## tetragonal Ti2N (dititanium nitride) (No. 136), iron replacing titanium, Δμi ≤ 0 and vacancy E_f ≥ 0 as the only bounds on the rich limits, no limits from other compounds
r2SCAN results
remark: not checked against measurements
defect formation energy of dissolved Fe, Ti-rich chemical potentials, bulk Fe reference: 2.38 eV
defect formation energy of dissolved Fe, N-rich chemical potentials, bulk Fe reference: 0.18 eV

## TiSi (Pnma), Cd on Ti's site, rich limits set by the pure elements or spontaneous vacancies, ignoring other compounds
r2SCAN results
remark: not checked against measurements
defect formation energy of dissolved Cd, Ti-rich chemical potentials, bulk Cd reference: 3.99 eV
defect formation energy of dissolved Cd, Si-rich chemical potentials, bulk Cd reference: 2.38 eV

## an extra Zn atom in amorphous Ru80P20, relaxed from the largest voids, mean over sites
r2SCAN results
remark: not checked against measurements; a learned potential made the glass
solution energy with respect to elemental bulk Zn: 0.49 eV

## cubic PtAl2 (platinum dialuminide) (No. 225), bismuth replacing platinum, Δμi ≤ 0 and vacancy E_f ≥ 0 as the only bounds on the rich limits, no limits from other compounds
RPBE on r²SCAN geometries results
remark: not checked against measurements
defect formation energy of dissolved Bi, Pt-rich chemical potentials, bulk Bi reference: 3.22 eV
defect formation energy of dissolved Bi, Al-rich chemical potentials, bulk Bi reference: 0.58 eV

## an extra Ga atom in amorphous SiO2 with one OH group to six Si, charge +1, Fermi level at mid-gap, mean over cells' lowest sites
HSE06 on r²SCAN geometries results
remark: not checked against measurements; the glass is a bond-switching model
solution energy relative to an isolated Ga atom: -2.37 eV

## trigonal V2N (divanadium nitride) (No. 162), osmium replacing vanadium
r2SCAN results
remark: not checked against measurements
defect formation energy of dissolved Os, chemical potentials fixed by bulk Os and bulk V: 2.56 eV

## an extra Co atom in amorphous La2O3, charge 0, mean over cells' lowest sites
r2SCAN results
remark: not checked against measurements; a learned potential made the glass; charge or spin leaves the guest in some cells; the glass settled further in some cells
solution energy with respect to elemental bulk Co: 1.40 eV
solution energy relative to an isolated Co atom: -3.22 eV

## V2AlC (P63/mmc), Re on V's site
r2SCAN results
remark: not checked against measurements
defect formation energy of dissolved Re, chemical potentials fixed by bulk Re and bulk V: 1.02 eV

## tetragonal tantalum nitride (Ta4N3) (No. 139), interstitial chromium atom, vacancy-ordered B1 superstructure
RPBE on r²SCAN geometries results
remark: not checked against measurements
Cr defect formation energy (reference: elemental bulk Cr): 5.77 eV

## tetragonal niobium nitride (Nb4N3) (No. 139), iridium replacing nitrogen, most favorable crystallographically distinct site, rich conditions limited only by the pure elements or spontaneous vacancies, no other intermetallics or compounds included
RPBE on r²SCAN geometries results
remark: not checked against measurements
defect formation energy of dissolved Ir, Nb-rich chemical potentials, bulk Ir reference: 4.32 eV
defect formation energy of dissolved Ir, N-rich chemical potentials, bulk Ir reference: 6.15 eV

## trigonal Ta2C (tantalum hemicarbide) (No. 164), interstitial tin atom
r2SCAN results
remark: not checked against measurements
Sn defect formation energy (reference: elemental bulk Sn): 9.09 eV

## tetragonal IrO2 (iridium oxide) (No. 136), osmium replacing iridium
PBEsol on r²SCAN geometries results
remark: not checked against measurements
defect formation energy of dissolved Os, chemical potentials fixed by bulk Os and bulk Ir: -0.50 eV

## trigonal Nb2N (diniobium nitride) (No. 162), scandium replacing niobium, Δμi ≤ 0 and vacancy E_f ≥ 0 as the only bounds on the rich limits, no limits from other compounds
PBEsol on r²SCAN geometries results
remark: not checked against measurements
defect formation energy of dissolved Sc, Nb-rich chemical potentials, bulk Sc reference: -0.64 eV
defect formation energy of dissolved Sc, N-rich chemical potentials, bulk Sc reference: -2.25 eV

## ZrN (Fm-3m), La on Zr's site
RPBE on r²SCAN geometries results
remark: not checked against measurements
defect formation energy of dissolved La, chemical potentials fixed by bulk La and bulk Zr: 1.91 eV

## cubic NiSi2 (nickel disilicide) (No. 225), manganese replacing nickel, Δμi ≤ 0 and vacancy E_f ≥ 0 as the only bounds on the rich limits, no limits from other compounds
r2SCAN results
remark: not checked against measurements
defect formation energy of dissolved Mn, Ni-rich chemical potentials, bulk Mn reference: -0.97 eV
defect formation energy of dissolved Mn, Si-rich chemical potentials, bulk Mn reference: -1.31 eV

## hexagonal titanium aluminum nitride (Ti2AlN) (No. 194), interstitial iron atom
optB86b-vdW on r²SCAN geometries results
remark: not checked against measurements
Fe defect formation energy (reference: elemental bulk Fe): 1.84 eV

## cubic Nb (niobium) (No. 229), substitutional palladium dopant
optB86b-vdW on r²SCAN geometries results
remark: not checked against measurements
Pd defect formation energy (reference: elemental bulk Pd): -0.87 eV

## RuSi (Pm-3m), Ag on Ru's site, rich limits set by the pure elements or spontaneous vacancies, ignoring other compounds
PBEsol on r²SCAN geometries results
remark: not checked against measurements; may not be converged with the cell's size
defect formation energy of dissolved Ag, Ru-rich chemical potentials, bulk Ag reference: 3.20 eV
defect formation energy of dissolved Ag, Si-rich chemical potentials, bulk Ag reference: 2.28 eV

## cubic Au (gold) (No. 225), substitutional sodium dopant
r2SCAN results
remark: not checked against measurements
Na defect formation energy (reference: elemental bulk Na): -0.84 eV

## interstitial K in amorphous TeO2, defect charge +1, EF at mid-gap, mean over cells (lowest-energy site in each)
r2SCAN results
remark: not checked against measurements; a learned potential made the glass
solution energy with respect to elemental bulk K: -2.33 eV
solution energy relative to an isolated K atom: -3.18 eV

## NbAl3 (I4/mmm), S trapped at a vacancy of Nb, S next to 8 Al, including the vacancy's formation, S taken from S2 gas, removed Nb referred to the pure element
r2SCAN results
remark: not checked against measurements
energy of solution ΔE_sol (ZPE not included): 1.86 eV
E_sol (with ZPE): 1.89 eV

## tetragonal tantalum nitride (Ta4N5) (No. 87), manganese replacing nitrogen, energetically preferred site among the inequivalent ones
PBEsol on r²SCAN geometries results
remark: not checked against measurements
solution energy of Mn relative to bulk Mn and N2: 3.23 eV

## tetragonal MoSi2 (molybdenum disilicide) (No. 139), niobium replacing silicon
r2SCAN results
remark: not checked against measurements; may not be converged with the cell's size
defect formation energy of dissolved Nb, chemical potentials fixed by bulk Nb and bulk Si: 2.48 eV

## hexagonal ZrB2 (zirconium diboride) (No. 191), niobium replacing zirconium
PBEsol on r²SCAN geometries results
remark: not checked against measurements; may not be converged with the cell's size
defect formation energy of dissolved Nb, chemical potentials fixed by bulk Nb and bulk Zr: 0.84 eV

## interstitial Ga in amorphous HfO2, defect charge +3, EF at mid-gap, mean over cells (lowest-energy site in each)
PBEsol on r²SCAN geometries results
remark: not checked against measurements; a learned potential made the glass
solution energy with respect to elemental bulk Ga: -0.38 eV
solution energy relative to an isolated Ga atom: -3.45 eV

## amorphous hydrogenated silicon-rich nitride (SiN:H) with 13 atomic percent hydrogen (simulation cell Si52N56H16), one NH3 molecule, lowest-energy interstitial site of one cell, centre 1.14 Å from the nearest pristine host atom, shortest contact with the host H···N 1.72 Å
r²SCAN+rVV10 results
remark: not checked against measurements; the glass is a bond-switching model; bonds of the glass change; for the intact gas, which may also react with the glass
E(host + dissolved gas) − E(host) − E(free gas): 1.79 eV
zero-point energy (ZPE) contribution to the energy of solution: 0.13 eV

## tetragonal intermetallic Ru2Al3 (No. 139), nickel replacing aluminum, most favorable crystallographically distinct site, rich conditions limited only by the pure elements or spontaneous vacancies, no other intermetallics or compounds included
RPBE on r²SCAN geometries results
remark: not checked against measurements
defect formation energy of dissolved Ni, Ru-rich chemical potentials, bulk Ni reference: 0.41 eV
defect formation energy of dissolved Ni, Al-rich chemical potentials, bulk Ni reference: 1.53 eV

## interstitial Ca in amorphous Si2N2O, charge state 0, averaged over the lowest-energy site in each cell
PBEsol on r²SCAN geometries results
remark: not checked against measurements; a learned potential made the glass; the guest binds to a flaw of the glass in some cells; the glass settled further in some cells
solution energy with respect to elemental bulk Ca: -2.45 eV
solution energy relative to an isolated Ca atom: -4.56 eV

## an extra Ag atom in amorphous Ta2O5, charge +2, Fermi level at mid-gap, mean over cells' lowest sites
r2SCAN results
remark: not checked against measurements; a learned potential made the glass
solution energy with respect to elemental bulk Ag: 1.51 eV
solution energy relative to an isolated Ag atom: -1.37 eV

## cubic Ni3Si (trinickel silicide) (No. 221), niobium replacing nickel
PBEsol on r²SCAN geometries results
remark: not checked against measurements
defect formation energy of dissolved Nb, chemical potentials fixed by bulk Nb and bulk Ni: 1.28 eV

## Ti2CN (I41/amd), interstitial In, an ordered alloy
RPBE on r²SCAN geometries results
remark: not checked against measurements; it pushes an atom of N off its site
In defect formation energy (reference: elemental bulk In): 12.06 eV

## interstitial Nb in amorphous MoN, atom relaxed after insertion at the largest voids, unweighted mean over sites
r2SCAN results
remark: not checked against measurements; a learned potential made the glass
solution energy with respect to elemental bulk Nb: -0.82 eV